The reaction O-H* + PH3 → O-PH2* + H2 on amorphous SiO2 surface bearing 4.1 OH groups per nm² (A = 1.45 nm² per cell) was studied in optB88-vdW//r²SCAN+rVV10 (remark: r2SCAN+rVV10 missed its lab check on barriers; one patch of a glass that a learned potential made; the slab has a lower form), where its energy barrier with respect to the adsorbed state equals 2.92 eV and its transition-state energy referenced to the reactants at infinite separation equals 2.36 eV. Within ωB97M-V//r²SCAN+rVV10 with a CCSD(T) cluster correction, the reaction Si2H6(g) + H* → SiH3* + SiH4(g) (exchange with a surface group; the molecule's Si atom gives one of its own H atoms to the leaving group, and takes the surface's) at a surface Si atom on hydrogen-terminated Si(001)-2×1 surface, in-plane strain −1.5% (positive = tensile) (A = 2.29 nm² per surface cell) (remark: not checked against measurements) is found to have an activation energy with respect to the adsorbed reactant of 2.02 eV, an apparent barrier referenced to separated reactants of 1.56 eV, a reverse activation barrier measured from the adsorbed final state of 2.09 eV and an overall energy barrier including desorption (largest rise from any state to a later one) of 2.02 eV.